{"formula": "La3Os2O10", "sg": "C2/m", "xc": "r2SCAN", "magnetic moment [μB per atom]": 0.00}
{"formula": "Tl₂CeBr₅", "sg": "Pnma, No. 62", "xc": "r²SCAN+U", "magnetic moment [μB per atom]": 0.12}
{"formula": "olivine-type LiNiAsO₄", "xc": "r²SCAN+U", "magnetic moment [μB per atom]": 0.00}
{"formula": "6H-perovskite Ba₃CaRu₂O₉", "xc": "r2SCAN", "magnetic moment [μB per atom]": 0.00}
{"formula": "Gd₅Y₃O₁₂", "sg": "I2₁2₁2₁, No. 24", "xc": "r2SCAN", "magnetic moment [μB per atom]": 0.35}
{"formula": "ZnFeF₄", "sg": "Cmmm, No. 65", "xc": "r²SCAN+U", "magnetic moment [μB per atom]": 0.00}
{"formula": "Fe(TeO3)F", "sg": "P21/c", "xc": "r²SCAN+U", "magnetic moment [μB per atom]": 0.00}
{"formula": "ScUS₃", "sg": "Cmcm, No. 63", "xc": "r2SCAN", "magnetic moment [μB per atom]": 0.00}
{"formula": "SrAgF₄", "sg": "I4/mcm, No. 140", "xc": "r2SCAN", "magnetic moment [μB per atom]": 0.00}
{"formula": "Ca₂Ni₉O₁₃", "sg": "C2/m, No. 12", "xc": "r²SCAN+U", "magnetic moment [μB per atom]": 0.42}
{"formula": "FeCrTeO₆", "sg": "P4₂nm, No. 102", "xc": "r²SCAN+U", "magnetic moment [μB per atom]": 0.22}
{"formula": "Fe2P2O7", "sg": "P-1", "xc": "r²SCAN+U", "magnetic moment [μB per atom]": 0.00}